Computed values

Q: What does HLE16 give for SnGeSSe in Pm?
A: The directionally averaged hole effective mass (harmonic mean) is 0.849 mₑ.